Calculated properties

[DFT (PBEsol)] hydroxylated α-Al2O3(0001), with 15.3 bridging OH per nm², band of the C-H stretch of CH bonded to two C (the lower in wavenumber of 2 such; 2 modes per cell) at the reacting site after the step O-H* + Hf(MeCp)2Me(OMe) → O-Hf(MeCp)2(OMe)* + CH4, 1.4 nm² cell (remark: the product may have lower forms): mean length of the stretching bonds = 1.094 Å
[r2SCAN+rVV10//rev-vdW-DF2] an adlayer of Al(CH3) on Al/Co-terminated CoAl(110), 0.91 nm² cell (remark: not checked against measurements; the slab's lower magnetic state isn't used): mean formation energy per adsorbate (1.1 per nm², against Al(s), CH4(g) and H2(g)) = -1.01 eV, mean formation energy per adsorbate (2.2 per nm², against Al(s), CH4(g) and H2(g)) = -1.08 eV, mean formation energy per adsorbate (3.3 per nm², against Al(s), CH4(g) and H2(g)) = -1.08 eV, mean formation energy per adsorbate (4.4 per nm², against Al(s), CH4(g) and H2(g)) = -1.12 eV, mean formation energy per adsorbate (6.6 per nm², against Al(s), CH4(g) and H2(g)) = -1.10 eV, mean formation energy per adsorbate (7.7 per nm², against Al(s), CH4(g) and H2(g)) = -1.02 eV
[harmonic transition-state theory on RPBE//rev-vdW-DF2] the reaction AlCl2F* → AlCl2* + F* on Al-terminated Al3Ti(110): log10 of the forward rate constant in s⁻¹ (200 °C) = 7.5, log10 of the forward rate constant in s⁻¹ (300 °C) = 8.5, log10 of the forward rate constant in s⁻¹ (400 °C) = 9.2, log10 of the backward rate constant in s⁻¹ (300 °C, per site at unit coverages) = 11.3, log10 of the reaction probability per collision from the gas (300 °C) = 0.0
[RPBE] S diffusion along the Σ9 (221)[1-10] STGB in fcc Ag (remark: the same calculation in r2SCAN missed its lab check): energy of the substitutional S above the most stable state of S there = 0.00 eV, energy of the pair of substitutional S and a vacancy on Ag sites above the most stable state of S there = 0.19 eV, energy of the S interstitial or interstitialcy above the most stable state of S there = 0.12 eV
[HSE06 on r2SCAN geometries] In-Ga-Zn oxide (amorphous, 2:1:3 metal atomic ratio), O atom (neighbours Zn at 1.99 Å (which has 4 O), In at 2.18 Å (5 O), In at 2.20 Å (4 O), In at 2.21 Å (6 O); 3.35 Å from the defect) at an O vacancy holding one H (charge 0; as H on metal; the missing O was bonded to 2 In and 2 Zn; nearest metals Zn at 1.9 Å, In at 2.0 Å, Zn at 2.0 Å, In at 2.5 Å and In at 3.5 Å) (remark: not checked against measurements; a learned potential made the glass; it may ionize in a larger cell; this form is never the stable one in HSE06): isotropic ¹⁷O hyperfine coupling = -142 MHz, principal ¹⁷O hyperfine value (smallest in size) = -130 MHz, principal ¹⁷O hyperfine value (middle in size) = -130 MHz, principal ¹⁷O hyperfine value (largest in size) = -166 MHz
[DFT (r2SCAN)] HfZrO4 [Pc], Al on Hf's site next to F on O's site, an ordered alloy, in its lowest form at each charge (remark: one charge would lose its carrier to a band; not checked against measurements): transition level above valence band (-1/-2) = 4.65 eV, pressure coefficient of the transition level's height above the valence band (-1/-2) = 17 meV/GPa, pressure coefficient of the transition level's depth below the conduction band (-1/-2) = -4 meV/GPa
[harmonic transition-state theory on RPBE//rev-vdW-DF2] HCHO* → CH2* + O* on Ni/Si-terminated NiSi(111): log10 of the forward rate constant in s⁻¹ (200 °C) = 4.5, log10 of the forward rate constant in s⁻¹ (300 °C) = 6.0, log10 of the forward rate constant in s⁻¹ (400 °C) = 7.1, log10 of the backward rate constant in s⁻¹ (300 °C, per site at unit coverages) = -2.3, log10 of the reaction probability per collision from the gas (300 °C) = 0.0
[transition-state theory on rev-vdW-DF2//r2SCAN+rVV10] bare Si(100), with buckled dimers (p(2×2)), reaction PCl3 → PCl2* + Cl*, 1.18 nm² cell, gas at 10 Pa (remark: this method missed its lab check on sticking probabilities; an upper limit; no saddle was found): log10 of the net rate per site in s⁻¹, ignoring competing reactions (150 °C) = 4.3, log10 of the net rate per site in s⁻¹, ignoring competing reactions (250 °C) = 4.3, log10 of the net rate per site in s⁻¹, ignoring competing reactions (350 °C) = 4.3, log10 of the net rate per site in s⁻¹, ignoring competing reactions (450 °C) = 4.2
[r2SCAN+rVV10 on rescaled r2SCAN geometries] Ru [No. 194], C at a vacancy trap site, C next to 5 Ru, including the vacancy's formation, C taken from CH4 with release of H2 (remark: not checked against measurements): solution energy (without zero-point energy) = 4.87 eV, solution energy (with zero-point energy from r2SCAN) = 4.30 eV
[DFT (PBEsol)] cobalt impurity at the asymmetric Σ9 CSL boundary on (111)/(-1-15), tilted about [1-10], in fcc Cu, one solute atom per 1.00 nm² (remark: the same calculation in r2SCAN missed its lab check): segregation energy from a substitutional site in bulk Cu (negative if bound) (most stable site) = 0.06 eV
[LAK] Pd7P3 [No. 148], r2SCAN structure: ballistic conductance per area (across the (0001) plane) = 0.377 ×10¹⁵ S/m², ballistic conductance per area (across the (10-10) plane) = 0.326 ×10¹⁵ S/m², ballistic conductance per area (across the (11-20) plane) = 0.324 ×10¹⁵ S/m², ballistic conductance per area (across the (10-11) plane) = 0.362 ×10¹⁵ S/m²
[CCSD(T)//PBE0-D3(BJ)] gas-phase reaction ZnMe(acac) → Zn(acac) + Me, acac: acetylacetonato (remark: the same calculation in ωB97M-V missed its lab check): bond dissociation enthalpy at 298 K = 316.9 kJ/mol
[RPBE] N at the Cu(111)/bcc Ta(110) coincidence interface, one solute atom per 0.78 nm², matched at 14:10 surface cells, rotated by 10.2°, Ta strained by 3.1% and -2.7% (remark: the same calculation in r2SCAN missed its lab check; an idealized interface, with no sites tried inside the Ta; the conductor would break within itself first): Rice-Wang change in the work of separation per solute atom (negative if embrittling) (solute on the Cu fracture surface) = 3.69 eV
[transition-state theory on optB88-vdW//r2SCAN+rVV10] Co(0001) (clean surface), HfCl4 adsorbed on a full inhibitor layer of aniline (bound by aniline → C6H6N* + ½ H2; 2.0 per nm²), less one molecule per cell,, 1.47 nm² cell, gas at 10 Pa (remark: not checked against measurements; with estimated vibrations): log10 of the equilibrium fractional coverage by the intact molecule, ignoring reactions (250 °C) = 0.0
[r2SCAN ΔSCF on r2SCAN+rVV10 geometries] clean (-111)-oriented monoclinic ZrO2 surface, Cl atom (bonded to 2 Zr of the surface; one of 2 alike) of the adsorbed product of the step HfCl3* → HfCl2* + Cl* (earlier: HfCl4 dissociates at its bond to Cl), coverage 0.75 per nm² (remark: not checked against measurements; the product may have lower forms): core-level Cl 2p3/2 binding-energy shift (relative to Cl bonded to Hf in gaseous HfCl4) = -2.96 eV, initial-state part of the Cl 2p3/2 shift (relative to Cl bonded to Hf in gaseous HfCl4) = -1.52 eV, final-state (screening) part of the Cl 2p3/2 shift (relative to Cl bonded to Hf in gaseous HfCl4) = -1.44 eV
[LAK on r2SCAN geometries] InGaZnO4 in a low-density amorphous state at 4.75 g/cm³, Zn atom (bonded to 4 O; 2.47 Å from the defect) at interstitial H (charge -1; as a hydroxyl; nearest metals Ga at 2.3 Å, Zn at 2.5 Å, Ga at 2.7 Å, Ga at 2.8 Å and Zn at 3.0 Å) (remark: such values missed their lab check; a learned potential made the glass; it may ionize in a larger cell; metals trap two of the electrons, and in HSE06 such forms are almost never as stable as charge +1; includes a lasting rearrangement of the glass): quadrupole coupling C_Q of ⁶⁷Zn = 18.1 MHz